hybrid DFT (HSE06) predicts that Zn₃InAlTe₆ (R3, rhombohedral) has a ΔEf of -0.56 eV per atom.
HSE03 gives CoZnAl₂ (Cmcm, orthorhombic) (remark: doubtful) a volume of 14.1 Å³ per atom.
PET-OMAD-S+D3(BJ) (machine-learned potential) predicts that thoreaulite (Ta₂SnO₆) (uniaxial strain ∥ [010]: +1%) has a strain energy per atom of 0.575 meV atom⁻¹ and a uniaxial normal stress (compression negative) of 1.450 GPa.
DFT (r2SCAN) gives InGaSSe (Pmn2₁, orthorhombic) (+2% equibiaxial strain in (001)) a volume of 25.2 Å³ per atom.
revTPSS predicts that MgPtGa (P-6m2, hexagonal) (remark: doubtful: the cell isn't fully relaxed) has a density of states within about 0.2 eV of the Fermi energy of 0.329 states/eV per atom, a Fermi-surface average of vF of 7.428 10⁵ m/s and a relative energy vs. the I4mm polymorph of -15.10 meV atom⁻¹.
WC+SOC gives CdO (Fm-3m) (-4.5% uniaxial strain along [001]) a density of states within about 0.2 eV of the Fermi energy of 0.138 states/eV per atom.
MS1 predicts that SrPbH2O2ClBr (P3m1) (+0.8% uniaxial strain along [11-20]) has an electron effective mass m* of 0.57 m_e.
PBEsol+U predicts that Mg₂VO₃ (Immm, orthorhombic) has a highest spin moment of any atom of 2.461 Bohr magnetons.
rVV10 gives HfSnS₂Se₂ (Cm, monoclinic) a density of states within about 0.2 eV of the Fermi energy of 0.231 states/eV per atom.
BEEF-vdW gives Zr₂TiVS₈ (P-3m1, trigonal) (2 GPa) a magnetic moment per atom of 0.08 μB/atom.
GAM gives Hf₂TiPd₄P₄ (Pm, monoclinic) (uniaxial strain ∥ [001]: -2.25%) a volume of 15.5 Å³ per atom.
HSE06+D3 gives C₄H₆Cl₁₀Ge₄ (P-1, triclinic) (uniaxial strain ∥ [010]: +1%) a lattice parameter along the a axis of 6.369 Å, a lattice parameter b of 8.641 Å, a c-axis lattice parameter of 9.335 Å, a mass density of 2.336 g/cm³, a mean NN distance of 1.669 Å and a shortest C nearest-neighbour distance of 1.093 Å.
DFT (PBEsol) gives FrCsAu₆Se₄ (C2/m, monoclinic) a hole effective mass mh* harmonically averaged over directions of 0.432 m_e.
DFT (LDA) gives NaGaSTe (Ima2, orthorhombic) (4.5 GPa) a hole effective mass mh* harmonically averaged over directions of 0.679 m_e.
PBEsol+DMFT gives Ni6AlSe2 (I4mm) a highest long-lived on-site d-electron moment in the paramagnetic (PM) phase of 0.244 Bohr magnetons, a max. instantaneous d moment of 1.015 Bohr magnetons and a quasi-particle mass in units of the bare band mass of 1.615.
WC predicts that YSc2GaC (P4/mmm) has a density of states within about 0.2 eV of the Fermi energy of 0.264 states/eV per atom.
DFT (r2SCAN) predicts that Cr₄Cu₂CN (Pmm2, orthorhombic) (remark: doubtful) has a magnetic moment per atom of 0.10 μB/atom.
hybrid DFT (HSE06) predicts that Nb3W (Immm) has a lowest zone-centre optic mode frequency (negative when imaginary) of 144.1 1/cm.
SG4 gives NbCu₂ (I4/mmm, tetragonal) a volume of 13.5 Å³ per atom.
SevenNet-l3i5+D3(BJ) (machine-learned potential) gives AuSb₃O₆ (P2/m, monoclinic) a volume of 15.1 Å³ per atom.
HSE06+D3(BJ) gives Zr3Se2Te4 (P-3m1) a volume of 26.4 Å³ per atom.
DFT (r2SCAN) gives ZrPtSi (P6₃mc, hexagonal) a density of states within about 0.2 eV of the Fermi energy of 0.227 states/eV per atom.
Experimentally, unstrained USn3 (Pm-3m) has a band gap of 0 eV (a metal, no gap). hybrid DFT (HSE06) predicts that USn3 (P4/mmm) (+3% biaxial strain in the (110) plane) has a calculated band gap of 0.00 eV.
MACE-MPA-0 (machine-learned potential) gives W₂Ru₅Ni (Amm2, orthorhombic) an incompressibility of 338 GPa.